{"formula": "tetragonal strontium rhodium silicide SrRh₄Si₃", "sg": "P4/mmm, tetragonal", "xc": "r²SCAN+rVV10+SOC", "average DOS within approximately ±0.4 eV of the Fermi level [states/eV per atom]": 0.353}
{"formula": "cobalt oxide CoO₂", "case": "Pd_{Co} center in a sheet, 1/12 substitution", "xc": "DFT-HSE06", "remark": "doubtful: it includes the strain energy of another functional's geometry", "ΔE_sub [eV]": 2.13}
{"formula": "monazite-type CaSeO₄", "case": "F_{O} center (site 4 of 4), 1/16 substitution", "xc": "DFT-PBEsol", "ΔE_sub [eV]": -0.55}
{"formula": "tetragonal C1 Ce1 Mo2 Si2", "sg": "P4/mmm, tetragonal", "xc": "DFT-HSE06", "average DOS within approximately ±0.4 eV of the Fermi level [states/eV per atom]": 0.585}
{"formula": "monoclinic calcium iridium silicide Ca₃Ir₂Si₄", "sg": "C2/m, monoclinic", "case": "Na_{Ca} center (8-fold site), 1/9 substitution", "xc": "SG4", "remark": "doubtful: it includes the strain energy of another functional's geometry", "ΔE_sub [eV]": 1.47}
{"formula": "tetragonal intermetallic Ca₂MnPd₉", "sg": "P4/mmm, tetragonal", "case": "neutral Ca_{Pd} center (site 2 of 4), 24-atom supercell, elemental reference states", "xc": "MACE-MPA-0 (machine-learned potential)", "formation energy E_f [eV]": -0.35}
{"formula": "monoclinic As2 Ga1 In4 N3", "sg": "C2/m, monoclinic", "xc": "PET-MAD-S 1.6 (machine-learned potential)", "atomic volume [A^3/atom]": 16.6}
{"formula": "Ni12In2AlGa", "sg": "I4/mmm", "xc": "BEEF-vdW", "theoretical band gap [eV]": 0.00}
{"formula": "tetragonal titanium molybdenum silicide Ti₂MoSi₂", "sg": "P4/mbm, tetragonal", "case": "Cr_{Mo} center, 1/6 substitution", "xc": "r²SCAN+rVV10", "average DOS within approximately ±0.4 eV of the Fermi level [states/eV per atom]": 0.467}
{"formula": "Hf1 S2 Se2 Zr1", "case": "2D sheet", "xc": "DFT-r2SCAN", "a-axis lattice constant [Å]": 3.736, "lattice parameter b [Å]": 6.454, "vertical height h between the lowest and highest atoms [Å]": 3.172}
{"formula": "trigonal intermetallic Ta₃W₂Mo", "sg": "P3m1, trigonal", "case": "(112̄0) facet, t_film = 6.8 Å", "xc": "DFT-PBEsol", "E_vac − E_F [eV]": 4.83}
{"formula": "monoclinic F1 Se1 Tl3", "sg": "P2₁/m, monoclinic", "xc": "MS0", "theoretical smallest direct gap [eV]": 1.163}
{"formula": "orthorhombic intermetallic SrCaMg₂Ag₄", "sg": "Pmm2, orthorhombic", "xc": "MS1", "remark": "doubtful: it includes the strain energy of another functional's geometry", "formation energy from the elements [eV/atom]": -0.28}
{"formula": "rhombohedral Al4 Cd1 P4 Se1", "sg": "R3m, rhombohedral", "case": "neutral Al_{P} center (site 1 of 4), supercell of 40 atoms", "xc": "DFT-r2SCAN", "avg. 1NN radial relaxation around the defect (+ outward, − inward) [Å]": 0.166, "maximum host-atom displacement [Å]": 0.225}
{"formula": "tetragonal intermetallic AgIn₈", "sg": "I4/mmm, tetragonal", "xc": "DFT (LDA)", "remark": "doubtful: it includes the strain energy of another functional's geometry", "formation energy from the elements [eV/atom]": 0.03}
{"formula": "HgZnSe2", "sg": "Cm", "case": "(010) surface, 4.1 Å film", "xc": "r²SCAN+rVV10", "E_vac − E_VBM [eV]": 5.79}
{"formula": "RuGa", "sg": "P4/mmm", "case": "In substituting for Ga, under -1.5% of biaxial strain in the (001) plane, 12.5% In", "xc": "DFT-PBEsol", "average DOS within approximately ±0.4 eV of the Fermi level [states/eV per atom]": 0.830}
{"formula": "Sc8As3PTe3", "sg": "R-3m", "xc": "vdW-DF3-opt1", "average DOS within approximately ±0.4 eV of the Fermi level [states/eV per atom]": 0.586}
{"formula": "RhPdAs", "sg": "P-62m", "xc": "MACE-MPA-0 (machine-learned potential)", "remark": "without LO-TO splitting", "highest Γ-point phonon frequency [1/cm]": 238}
{"formula": "orthorhombic intermetallic Co₄PtNi", "sg": "Pmm2, orthorhombic", "case": "(110) facet, t_film = 8.2 Å", "xc": "DFT-HSE06", "E_vac − E_F [eV]": 4.62}
{"formula": "tetragonal Ca1 Cl2 Cs2 I2", "sg": "I4/mmm, tetragonal", "xc": "DFT-PBEsol", "formation energy from the elements [eV/atom]": -1.96}
{"formula": "orthorhombic Cu1 O1 S2 Sr2", "sg": "Immm, orthorhombic", "xc": "DFT-PBEsol", "formation energy from the elements [eV/atom]": -1.65}
{"formula": "trigonal intermetallic Ni₂AgCuAl₆", "sg": "P3m1, trigonal", "case": "neutral Al_{Ni} center (site 1 of 2), 40-atom supercell, elemental reference states", "xc": "PET-OMat-S (machine-learned potential)", "formation energy E_f [eV]": 2.20}
{"formula": "PdAuIn2", "sg": "P-3m1", "case": "(10-10) surface, 10.9 Å film", "xc": "DFT-r2SCAN", "E_surf [J/m^2]": 0.78}
{"formula": "half-Heusler TiPtGe", "sg": "F-43m", "case": "Gd substituting for Ti, 1 in 8", "xc": "PET-OMat-S (machine-learned potential)", "ΔE_sub [eV]": 0.42}
{"formula": "NaLaSe2", "sg": "R-3m", "case": "(11-20) surface, 13.0 Å film", "xc": "DFT-HSE06", "theoretical band gap [eV]": 2.72}
{"formula": "trigonal tantalum tungsten carbide TaWC", "sg": "P3̄m1, trigonal", "xc": "r²SCAN-L", "remark": "doubtful: it includes the strain energy of another functional's geometry", "formation energy from the elements [eV/atom]": -0.32}
{"formula": "intermetallic CuZn₂Al", "case": "(100) surface slab, ca. 9 Å thick, in the ordered crystal's own setting, outermost Al sites occupied by Ga", "xc": "DFT-r2SCAN", "E_vac − E_F [eV]": 4.52}
{"formula": "tetragonal scandium bismuth oxide Sc₂BiO₂", "sg": "I4/mmm, tetragonal", "case": "(101) facet, t_film = 10.5 Å", "xc": "r²SCAN+D3(BJ)-ATM", "E_surf [J/m^2]": 1.12}
{"formula": "trigonal gold indium antimonide Au₄In₃Sb₃", "sg": "P3m1, trigonal", "case": "(112̄0) facet, t_film = 9.1 Å", "xc": "BEEF-vdW", "E_vac − E_F [eV]": 4.50}
{"formula": "BaZn2Si2", "sg": "I4/mmm", "case": "(100) surface, 6.7 Å film", "xc": "DFT-r2SCAN", "E_vac − E_F [eV]": 3.49}
{"formula": "trigonal intermetallic RhCo₂Ni", "sg": "P3m1, trigonal", "xc": "DFT-PBEsol", "incompressibility [GPa]": 246}